Calculated properties

Calculations on H at the asymmetric 52.2° grain boundary (3 -4 0)/(2 -11 10) (Σ75) in fcc Rh (lowest arrangement found, 3.69 solute atoms per nm²) with RPBE (remark: not checked against measurements) yield a mean solute segregation energy relative to the most stable bulk Rh site (negative for binding) of -0.31 eV.